Calculated properties

[PBE] WMo in Cmmm: electronic density of states near the Fermi level (within about 0.2 eV) = 0.534 states/eV per atom, Fermi-surface average of v_F = 7.728 10⁵ m/s, relative energy vs. the Ama2 polymorph = -89.43 meV/atom
[PET-OMat-S (machine-learned potential)] AgNi₂Ti in Fm3̄m, no. 225: ΔH_f = -0.13 eV/atom